reaction Ta(CH3C(CH2)(CH3)N)(N(CH3)2)3* → Ta(N(CH3)2)3* + CH3C(CH2)(CH3)N* on N-terminated ε-TaN(10-11) by rev-vdW-DF2 → Ta-N distance in the transition state (breaking bond) 2.69 Å, magnitude of the transition state's imaginary frequency (rigid slab) 105 cm-1, net Bader charge on the adsorbate in the transition state -0.70 e, zero-point correction to the forward barrier -0.06 eV